DFT (r2SCAN) gives Sc5Pt4Si6 [Immm] an Im ε_inter at ħω = 0.5 eV of 33, an Im ε_inter at ħω = 0.75 eV of 24, an Im ε_inter at ħω = 1 eV of 20, an Im ε_inter at ħω = 1.25 eV of 18, an Im ε_inter at ħω = 1.5 eV of 19 and an Im ε_inter at ħω = 2 eV of 19.

DFT (r2SCAN) predicts that Mn2Ge [P-62m] has an Im ε_inter at ħω = 3 eV of 12 and an Im ε_inter at ħω = 5 eV of 9.2.

DFT (r2SCAN) gives the Ca-Cu-Zn compound Ca2Cu2Zn3 [C2/m] an Im ε_inter at ħω = 0.5 eV of 80, an Im ε_inter at ħω = 0.75 eV of 52, an Im ε_inter at ħω = 1 eV of 34, an Im ε_inter at ħω = 1.25 eV of 20, an Im ε_inter at ħω = 1.5 eV of 13 and an Im ε_inter at ħω = 2 eV of 8.0.

DFT (r2SCAN) predicts that As3SeZr2 [P4mm] has an Im ε_inter at ħω = 3 eV of 17 and an Im ε_inter at ħω = 5 eV of 15.

DFT (r2SCAN) gives TbAu2Si2 [I4/mmm] an Im ε_inter at ħω = 3 eV of 18 and an Im ε_inter at ħω = 5 eV of 7.1.

DFT (r2SCAN) predicts that IrSn2 [Cmce] has an Im ε_inter at ħω = 0.5 eV of 49, an Im ε_inter at ħω = 0.75 eV of 35, an Im ε_inter at ħω = 1 eV of 23, an Im ε_inter at ħω = 1.25 eV of 18, an Im ε_inter at ħω = 1.5 eV of 17 and an Im ε_inter at ħω = 2 eV of 12.

DFT (r2SCAN) gives L12 LaPd3 [Pm-3m] an Im ε_inter at ħω = 0.5 eV of 0.00, an Im ε_inter at ħω = 0.75 eV of 0.01, an Im ε_inter at ħω = 1 eV of 0.05, an Im ε_inter at ħω = 1.25 eV of 0.08, an Im ε_inter at ħω = 1.5 eV of 0.11 and an Im ε_inter at ħω = 2 eV of 16.

DFT (r2SCAN) predicts that the Ni-Mn-Al compound Ni2MnAl [I4/mmm] has an Im ε_inter at ħω = 3 eV of 8.7 and an Im ε_inter at ħω = 5 eV of 6.9.

DFT (r2SCAN) predicts that Cu8Sb [I4/mmm] has an Im ε_inter at ħω = 3 eV of 8.9 and an Im ε_inter at ħω = 5 eV of 6.7.

DFT (r2SCAN) gives Ni2CuB2 (nickel copper boride) [P4/mbm] an Im ε_inter at ħω = 3 eV of 9.2 and an Im ε_inter at ħω = 5 eV of 6.4.

DFT (r2SCAN) gives CsRu2O8 (cesium ruthenium oxide) [R-3m] an Im ε_inter at ħω = 3 eV of 1.5 and an Im ε_inter at ħω = 5 eV of 0.19.

DFT (r2SCAN) predicts that TaPdP2 (tantalum palladium phosphide) [Pnma] has an Im ε_inter at ħω = 0.5 eV of 41, an Im ε_inter at ħω = 0.75 eV of 32, an Im ε_inter at ħω = 1 eV of 34, an Im ε_inter at ħω = 1.25 eV of 32, an Im ε_inter at ħω = 1.5 eV of 30 and an Im ε_inter at ħω = 2 eV of 19.

DFT (r2SCAN) gives ordered Ba0.5Sr0.5Pd2 [F-43m] an Im ε_inter at ħω = 3 eV of 11 and an Im ε_inter at ħω = 5 eV of 6.8.

DFT (r2SCAN) predicts that YCoIrB2 (yttrium cobalt iridium boride) [I-4m2] has an Im ε_inter at ħω = 3 eV of 10 and an Im ε_inter at ħω = 5 eV of 8.7.

DFT (r2SCAN) gives Sr2Ir3ZnSi4 (strontium iridium zinc silicide) [P-4m2] an Im ε_inter at ħω = 3 eV of 8.6 and an Im ε_inter at ħω = 5 eV of 6.4.

DFT (r2SCAN) gives the Mg-Pt-Ga compound Mg8Pt2Ga [C2/m] an Im ε_inter at ħω = 3 eV of 8.3 and an Im ε_inter at ħω = 5 eV of 3.2.